According to r2SCAN-L, Ni3AuIn4 in Im-3m has an atomic volume of 17 Å3/atom.